crystal & system & method & remark & result \\
\hline
the aqueous cleavage of the Si-H bond of Si(SiH3)(NH2)(OH)-H (a cluster model of silicon with nitrogen) by OH⁻ & 3 further explicit waters, etchant at 1 mol/L, associative path & DLPNO-CCSD(T)/CBS//B3LYP-D4 plus ωB97M-V/SMD solvation & this method missed its lab check; the change with temperature is unreliable & decadic logarithm of the Eyring–Polanyi rate per bond in s⁻¹ at 80 °C with etchant at 1 mol dm⁻³ 4.4 \\
the aqueous cleavage of the Si-N bond of Si(NH2)3-NHSiH3 (a cluster model of silicon nitride) by H3PO4 & 3 further explicit waters, etchant at 1 mol/L, associative path & LC-ωPBE-D3(BJ)/SMD//B3LYP-D4 & this method missed its lab check; the change with temperature is unreliable; probably overstates the barrier, as another protonated group would leave first; ωB97M-V's Si-N barriers are far below those from measured etch rates & decadic logarithm of the Eyring–Polanyi rate per bond in s⁻¹ at 80 °C with etchant at 1 mol dm⁻³ 5.7; decadic logarithm of the Eyring–Polanyi rate per bond in s⁻¹ at 160 °C with etchant at 1 mol dm⁻³ 6.9 \\
aqueous cleavage of the Hf-O bond of Hf(OH)3-OTi(OH)3 (a cluster model of doped or mixed HfO2) by OH⁻ & reactants plus 3 explicit H2O, etchant conc. 1 M, hydrolysis route & r2SCAN-D4/SMD//B3LYP-D4 & this method missed its lab check; the change with temperature is unreliable; the metal has fewer neighbors than in many solids, so may react far more easily than its film; the metal may hold too few waters; ωB97M-V's barriers on metals are below measured ones; forms with a further bridge, which can be much lower, were left out & decadic logarithm of the Eyring–Polanyi rate per bond in s⁻¹ at 80 °C with etchant at 1 mol dm⁻³ 3.1 \\
aqueous cleavage of the Si-Cl bond of Si(OSiH3)3-Cl (a cluster model of SiO2 with leftover Cl) by water & 3 additional explicit water molecules, pure water, direct pathway without an adduct & PBE0-D3(BJ)/SMD//B3LYP-D4 & this method missed its lab check; the change with temperature is unreliable & log10 of the Eyring rate constant per bond (s⁻¹) in pure water at 80 °C 3.5; log10 of the Eyring rate constant per bond (s⁻¹) in pure water at 160 °C 3.7 \\
the aqueous cleavage of the Si-N bond of Si(NHSiH3)2(OH)-NHSiH3 (a cluster model of silicon nitride) by H2SO4 & 3 further explicit waters, etchant at 1 mol/L, its parts already together, associative path & LC-ωPBE-D3(BJ)/SMD//B3LYP-D4 & this method missed its lab check; the change with temperature is unreliable; ωB97M-V's Si-N barriers are far below those from measured etch rates & log10 of the Eyring rate constant per bond (s⁻¹) at 80 °C and 1 M preassociated etchant 8.1; log10 of the Eyring rate constant per bond (s⁻¹) at 160 °C and 1 M preassociated etchant 7.0 \\
combined attack of HF and H$_3$O⁺ on a Si(OH)$_3$-OSi(OH)F$_2$ cluster representing SiO$_2$ with Si–O bond rupture in aqueous medium & extra explicit H2O: 3, etchant: 1 mol/L, preassociated, mechanism: associative & PBE0-D3(BJ)/SMD//B3LYP-D4 & this method missed its lab check; the change with temperature is unreliable & log10 of the Eyring rate constant per bond (s⁻¹) at 80 °C and 1 M preassociated etchant 2.3 \\
Nb-O bond breaking by H3PO4(aq) in Nb2O5 modeled as a NbO(OH)2-ONbO(OH)2 cluster & 3 extra explicit H2O, [etchant] = 1 M, incoming ligand coordinates to the metal first & r2SCAN-D4/SMD//B3LYP-D4 & this method missed its lab check; the change with temperature is unreliable; rough, as its top isn't a saddle; the metal has fewer neighbors than in many solids, so may react far more easily than its film; the metal may hold too few waters; ωB97M-V's barriers on metals are below measured ones; forms with a further bridge, which can be much lower, were left out & decadic logarithm of the Eyring–Polanyi rate per bond in s⁻¹ at 80 °C with etchant at 1 mol dm⁻³ 7.0; decadic logarithm of the Eyring–Polanyi rate per bond in s⁻¹ at 160 °C with etchant at 1 mol dm⁻³ 8.0 \\
aqueous cleavage of the Si-O bond of Si(OH)2-O in the ring Si(OH)2O(SiH2O) (a cluster model of strained SiO2) by water (helped by H3PO4) & associative attack at 1 molar etchant, with 3 more water molecules included explicitly & PBE0-D3(BJ)/SMD//B3LYP-D4 & this method missed its lab check; the change with temperature is unreliable & decadic logarithm of the Eyring–Polanyi rate per bond in s⁻¹ at 80 °C with etchant at 1 mol dm⁻³ 6.1; decadic logarithm of the Eyring–Polanyi rate per bond in s⁻¹ at 160 °C with etchant at 1 mol dm⁻³ 5.4 \\
cleavage of the Ga–O bond in the Ga(OH)$_2$(H$_2$O)–OZn(OH)(H$_2$O)$_2$ cluster (a model of In, Ga, Zn or Sn oxide, e.g. IGZO or ITO) by aqueous HCl & route starting with metal binding of the new group, in 1 M pre-associated etchant with 3 extra explicit solvent waters & r2SCAN-D4/SMD//B3LYP-D4 & this method missed its lab check; the change with temperature is unreliable; the metal has fewer neighbors than in many solids, so may react far more easily than its film; the metal may hold too few waters; ωB97M-V's barriers on metals are below measured ones; forms with a further bridge, which can be much lower, were left out & log10 of the Eyring rate constant per bond (s⁻¹) at 80 °C and 1 M preassociated etchant 7.4 \\
Si–O cleavage reaction Si(OSiH$_3$)$_2$(CH$_3$)–OSiH$_3$ + HF + HCl in water (cluster model of low-k OSG) & extra explicit H2O: 3, etchant: 1 mol/L, preassociated, mechanism: associative & ωB97M-V/C-PCM//B3LYP-D4 & this method missed its lab check; the change with temperature is unreliable & log10 of the Eyring rate constant per bond (s⁻¹) at 80 °C and 1 M preassociated etchant -1.2 \\
the aqueous cleavage of the Si-O bond of Si(NHSiH3)2(OH)-OSiH3 (a cluster model of silicon oxynitride) by OH⁻ & 3 further explicit waters, etchant at 1 mol/L, associative path & r2SCAN-D4/SMD//B3LYP-D4 & this method missed its lab check; the change with temperature is unreliable & decadic logarithm of the Eyring–Polanyi rate per bond in s⁻¹ at 80 °C with etchant at 1 mol dm⁻³ 6.2 \\
HF-induced splitting of the Si–N bond in a water-solvated silicon nitride cluster (Si(NHSiH$_3$)F$_2$-NHSiH$_3$) & associative attack at 1 molar etchant, with 3 more water molecules included explicitly & LC-ωPBE-D3(BJ)/SMD//B3LYP-D4 & this method missed its lab check; the change with temperature is unreliable; ωB97M-V's Si-N barriers are far below those from measured etch rates & decadic logarithm of the Eyring–Polanyi rate per bond in s⁻¹ at 80 °C with etchant at 1 mol dm⁻³ 5.0 \\
breaking of the Si-Si bond by HF in aqueous solution (SiGe modeled as the cluster SiH$_2$(OH)-Si(SiH$_3$)$_2$GeH$_3$) & associative attack at 1 molar etchant, with 3 more water molecules included explicitly & PBE0-D3(BJ)/SMD//B3LYP-D4 & this method missed its lab check; the change with temperature is unreliable & decadic logarithm of the Eyring–Polanyi rate per bond in s⁻¹ at 80 °C with etchant at 1 mol dm⁻³ 2.5 \\
Si-O bond breaking by HF(aq) in SiO$_2$ modeled as a Si(OH)$_3$-OSiH$_3$ cluster & associative attack at 1 molar etchant, with 4 more water molecules included explicitly & r2SCAN-D4/SMD//B3LYP-D4 & this method missed its lab check; the change with temperature is unreliable & decadic logarithm of the Eyring–Polanyi rate per bond in s⁻¹ at 80 °C with etchant at 1 mol dm⁻³ 3.9 \\
aqueous reaction in which the HO$_2$⁻ anion oxidizes the silicon–germanium bond of the SiGe model cluster SiH$_3$-GeH$_3$ & extra explicit H2O: 3, etchant: 1 mol/L, reaction type: multistep oxidation & LC-ωPBE-D3(BJ)/SMD//B3LYP-D4 & this method missed its lab check; the change with temperature is unreliable; ωB97M-V's barriers for Ge and SiGe are far above those from measured etch rates & decadic logarithm of the Eyring–Polanyi rate per bond in s⁻¹ at 80 °C with etchant at 1 mol dm⁻³ 0.9 \\
aqueous cleavage of the Si-C bond of Si(OH)3-CH=CH2 (a cluster model of a low-k film, as made or after a plasma) by acid hydrolysis with H3O⁺ & 3 extra explicit H2O, [etchant] = 1 M, direct route, no adduct & ωB97M-V/C-PCM//B3LYP-D4 & this method missed its lab check; the change with temperature is unreliable; probably too high, as the hydronium must stay beside the bond & decadic logarithm of the Eyring–Polanyi rate per bond in s⁻¹ at 80 °C with etchant at 1 mol dm⁻³ -9.0; decadic logarithm of the Eyring–Polanyi rate per bond in s⁻¹ at 160 °C with etchant at 1 mol dm⁻³ -6.9 \\